TiNi6In (space group P4/mmm)
functional: r2SCAN meta-GGA
logarithmic volume derivative of the magnetic moment: 2.00
bulk modulus B: 192 GPa

Sc7Al3 (space group Immm)
functional: r2SCAN meta-GGA
logarithmic volume derivative of the magnetic moment: 0.90
bulk modulus B: 69.9 GPa

Fe5Co3 (space group I4/mmm)
functional: r2SCAN meta-GGA
logarithmic volume derivative of the magnetic moment: 0.39
bulk modulus B: 203 GPa

dimanganese arsenide (space group P4/nmm)
functional: r2SCAN meta-GGA
logarithmic volume derivative of the magnetic moment: 0.63
bulk modulus B: 74.1 GPa